Computed values

Lu2 Mg1 O1 Y1 in P4/mmm, tetragonal by MACE-MPA-0 (machine-learned potential) (remark: without LO-TO splitting) → ω_max(Γ) 334 cm⁻¹
Ag1 Cu2 P1 Se4 in I-42m, tetragonal by PBEsol → ΔH_f -0.1 eV/atom
Ge1 Ni1 Zr1 in P63mc, hexagonal by PBEsol+DMFT → largest long-lived d-shell local moment in the paramagnetic state 0.018 Bohr magnetons, maximum instantaneous local moment of a d shell 1.017 Bohr magnetons, mass enhancement m*/m 1.127
Cu1 Sb1 Sn1 in F-43m, cubic by LDA (VWN) → theoretical E_gap 0.0 eV
CoIn2 in I4/mcm by PBEsol → frequency of the lowest Γ-point optical mode (negative values denote imaginary frequencies) 43.50 cm⁻¹
ordered Al0.75In0.25Se in Pm-3m, cubic, uniaxially strained by +1.6% along [110] by PBEsol (remark: without LO-TO splitting) → ω_max(Γ) 189 cm⁻¹
NbNi2Zn3 in P4/mmm by PBEsol → frequency of the lowest Γ-point optical mode (negative values denote imaginary frequencies) 119.4 cm⁻¹
Ta2ZnAl in Amm2 by r2SCAN → distance from tantalum to the furthest atom in its first coordination sphere 3.015 angstrom
As1 Cd1 N1 Th1 in R-3m, rhombohedral by r2SCAN → cell volume per atom 21 A^3/atom
rutile VO2 in P42/mnm, at 5 GPa by HSE06 → frequency of the lowest Γ-point optical mode (negative values denote imaginary frequencies) -185.8 cm⁻¹
ordered Ba0.5Sr0.5Mg2 in Imm2, orthorhombic by HSE06 → theoretical E_gap 0.0 eV
ordered Ta0.75Nb0.25Se2 in R-3m, rhombohedral by HSEsol → theoretical E_gap 0.0 eV
ordered In0.5Al0.5Bi in I-42d, tetragonal by PET-MAD-S 1.6 (machine-learned potential) → cell volume per atom 35 A^3/atom
Cu3 La6 Ni1 in Amm2, orthorhombic, uniaxially strained by +1% along [010] by PET-OMAD-S (machine-learned potential) → frequency of the lowest Γ-point optical mode (negative values denote imaginary frequencies) -31.10 cm⁻¹
InGaS2 in R3m by SevenNet-l3i5+D3(BJ) (machine-learned potential) → elastic constant C44 5.50 GPa, polycrystalline Poisson's ratio ν (Hill average) 0.333
La1 Pd1 Sb1 in F-43m, cubic by vdW-DF-cx+U (remark: without LO-TO splitting) → ω_max(Γ) 150 cm⁻¹
Pb3 Se2 Sn3 Te4 in C2/m, monoclinic by PBEsol → ΔH_f -0.4 eV/atom
Al2 Mg1 O6 Zn2 in R3m, rhombohedral by SevenNet-l3i5 (machine-learned potential) → Hill-averaged shear modulus G_H 52.91 GPa, VRH Young's modulus 143.0 GPa, elastic constant C11 231.0 GPa, elastic constant C12 146.8 GPa, elastic constant C13 97.38 GPa, elastic constant C33 300.9 GPa
Ga1 Mg2 Sn1 in I4/mmm, tetragonal by SCAN+rVV10 → ΔH_f -0.2 eV/atom
Ag2 Al3 La1 in P6/mmm, hexagonal by PBEsol → elastic constant C33 176.5 GPa, elastic constant C44 58.16 GPa, isotropically averaged Drude plasma energy 4.388 eV, ω_p (basal plane) 4.533 eV, c-axis Drude plasma frequency 4.080 eV, direction-averaged resistivity scaling figure of merit (ρ_0λ) 17.92 10⁻¹⁶ Ω m²
Cd3 Mg3 Se2 Te4 in P3m1, trigonal, +0.5% (0001) biaxial strain by MACE-MPA-0 (machine-learned potential) → cell volume per atom 33 A^3/atom
ordered Cd0.8Hg0.2Se in R3m, rhombohedral, at 4 GPa by HSE06 (remark: without LO-TO splitting) → ω_max(Γ) 215 cm⁻¹
Al4 Au1 Rh3 in P4/mmm, tetragonal by PBEsol (remark: without LO-TO splitting) → ω_max(Γ) 390 cm⁻¹
Al1 As1 Bi1 Ga1 in R3m, rhombohedral, cell parameters taken from GaAlAsSb by r2SCAN → theoretical E_gap 0.0 eV